Computed values

## HfRuPdGa (space group I-4m2)
hybrid DFT (HSE06) results
bulk modulus: 193 GPa

## PtBiTe (space group Pmn21)
DFT (PBEsol) results
bulk modulus: 97 GPa

## ZrNb3O6 (space group R-3)
SevenNet-0 (machine-learned potential) results
bulk modulus: 121 GPa

## AlNbO4 (space group I41md)
DFT (PBEsol) results
bulk modulus: 220 GPa

## Ga3AlBP5 (space group Imm2)
DFT (PBEsol) results
bulk modulus: 96 GPa

## SrAuSi (space group P63/mmc)
PET-OMat-S (machine-learned potential) results
bulk modulus: 61 GPa

## TiFeIrZn (space group F-43m)
DFT-LDA results
bulk modulus: 236 GPa

## Y3LuAg2O4 (space group Amm2)
DFT (PBEsol) results
bulk modulus: 86 GPa